With PBE+D3(BJ), we obtain for trigonal Ge1 In1 S1 Sc1 (space group P3m1, No. 156) (remark: without LO-TO splitting) a top zone-centre optical mode of 283 cm-1.
Calculations on zinc-blende AlP ((110) in-plane biaxial strain of -1.2%) with SevenNet-l3i5+D3(BJ) (machine-learned potential) (remark: without LO-TO splitting) yield a top zone-centre optical mode of 418 cm-1. In experiments on unstrained AlP (F-43m), the zone-centre TO phonon is 54.6 meV, or 440 cm⁻¹ (300 K).
Calculations on Hf3Zr5N8 (space group P3m1) with MACE-MPA-0 (machine-learned potential) (remark: without LO-TO splitting) yield a top zone-centre optical mode of 603 cm-1.
With PBE, we obtain for monoclinic Al1 Ga1 N4 Sc2 (space group C2/m, No. 12) (remark: without LO-TO splitting) a top zone-centre optical mode of 645 cm-1.